Computed values

With r2SCAN, we obtain for NaMgH3 (R-3) a computed bandgap energy of 4.40 eV.
Calculations on Cu₂O with 10^18.3 lithium dopant atoms per cubic centimetre, synthesized at 630 °C with the anion share set to 0.8 with HSE06 defect energies in mass-action equilibrium (remark: an upper limit) yield a log10 of the number of compensating elementary charges per cm³ of 12.
With r²SCAN+rVV10, we obtain for a (103) slab of thallium(III) chloride (Pnnm) a surface formation energy of 0.23 J m-2.
With RPBE, we obtain for a (110) slab of Ge2 Si1 V4 Zn1 (I4/mcm) a RPBE ΔE_ads(*H) of -0.92 eV, a RPBE ΔE_ads(*N) of -2.30 eV and a hydrogen adsorption energy minus nitrogen adsorption energy calculated with the RPBE functional of 1.38 eV.